First-principles data

Compound; Space group; System; Functional; Remark; Result
alpha-Al2O3; R-3c; Ge on Al's site next to Hf on Al's site; HSE06; "some electrons of Ge_Al–Hf_Al(-4) may be the host's own; Ge_Al–Hf_Al(-4) may not be converged; the host may rearrange around Ge_Al–Hf_Al(-4)"; "metastable ε(3-/4-) − Ev 7.90 eV; metastable Ec − ε(3-/4-) 0.20 eV"
beta-Ga2O3; #12; N substituting for O (N_{O}); PBE0; -; "metastable ε(4+/3+) − Ev 1.46 eV; metastable ε(3+/2+) − Ev 1.25 eV"